Calculated properties

When the (100) facet of cubic Ti2Ni [#227] is calculated with r²SCAN, the surface energy σ is 2.2 J/m^2.

We ran r²SCAN on the (0001) facet of hexagonal Na2LiTaNb2O6 [#187] (remark: may be polar) and found that its surface energy σ is 1.1 J/m^2.